DFT results

r²SCAN ΔSCF on r²SCAN+rVV10 geometries run on amorphous Al2O3 with 7.2 OH per nm², F atom (bonded to Ta; one of 4 alike) of intact adsorbed TaF5, coverage 0.90 per nm² (remark: its lab check passed, but had no case like this; one small patch, and a learned potential made the glass; the surface is metastable, as it has a lower form; a bond of the surface opens) finished: core-level F 1s binding energy (from the vacuum level of the adsorbate-free surface, calibrated to one measured line) = 689.54 eV
r²SCAN ΔSCF on r²SCAN+rVV10 geometries run on bare RuAl(110), F atom (bonded to C; one of 3 alike) of intact adsorbed CF3COOH, coverage 1.00 per nm² (remark: its lab check passed, but had no case like this) finished: core-level F 1s binding energy (from the Fermi level, calibrated to one measured line) = 687.78 eV